First-principles data

ordered In0.8Ga0.2As0.2Sb0.8 (R3m, no. 160), at 3 GPa
functional: GGA-PBEsol
lowest Γ-point phonon frequency excluding acoustic modes (imaginary reported as negative): 23.43 cm^-1

intermetallic MnIn (P4/mmm, no. 123)
functional: MACE-MPA-0 (machine-learned potential)
remark: without LO-TO splitting
highest optical phonon frequency at Γ: 178 cm^-1